According to r2SCAN+rVV10, CdZnTe2 [R3m] (remark: without LO-TO splitting) has a maximum zone-center phonon frequency (no LO-TO splitting) of 176 1/cm.
According to r²SCAN, NaAl(AsO4)F [C2/c] has a largest ωLO among the polar modes of 966 1/cm.
At the r²SCAN level, TbB3O6 [Pbcn] (300 K) shows a 50% quantile of the κL-weighted phonon frequency distribution for a 100 nm grain size of 94 1/cm and a 90% quantile of the κL-weighted phonon frequency distribution for a 100 nm grain size of 618 1/cm.
According to r2SCAN+SOC, p-type carriers in HoAgTe2 [P-42_1m] (remark: The undoped crystal's own electrons and holes change the coefficient by 10 μV/K or more up to 10¹⁸ per cm³ at 900 K, and the second set's often at heavier doping and lower temperature too. Those values hang on the gap, and on giving electrons and holes the same relaxation time. r2SCAN usually makes a gap too narrow. In the DFT code and without spin-orbit coupling, HSE06 gives these bands a gap of 1.42 eV) has a (PF/τ)_max (300 K, abs(S) ≥ 100 μV/K) of 5.7 ×10¹⁰ W/(m K² s) and a (PF/τ)_max (600 K, abs(S) ≥ 100 μV/K) of 21 ×10¹⁰ W/(m K² s).
At the r²SCAN level, Ba9Sc2Si6O24 [R-3] shows an εs of 15.2.
According to r2SCAN+rVV10 and r2SCAN, Ag4TiTe4 [I-42m] has a largest thickness-shear coupling k² of 4.3 %, a largest effective e31 of a substrate-clamped film of 0.28 C m⁻² and a maximum harvesting FOM (e31,f)²/(ε_0ε_r) of 0.8 GPa.
At the r2SCAN+U level, SrCaCoF7 [Pnma] (at 300 K) shows an intragranular κ_lat along the a axis (grain size 100 nm) of 1.1 W/mK, a lattice thermal conductivity along the b axis within a single 100 nm grain of 1.0 W/mK and a lattice thermal conductivity along the c axis within a single 100 nm grain of 1.3 W/mK.
At the r2SCAN+rVV10 and r2SCAN level, Ga2Te2Se [Cc] shows a maximum longitudinal piezoelectric modulus e of 0.25 C m⁻², a maximum longitudinal piezoelectric strain coefficient of 6.1 pC/N, a max. piezo charge constant d (shear mode) of 8.1 pC/N, a hydrostatic charge coefficient dh (absolute value) of 4.0 pC/N, a largest longitudinal piezoelectric voltage constant of 68.2 mV m/N and a maximum k_t² of 1.3 %.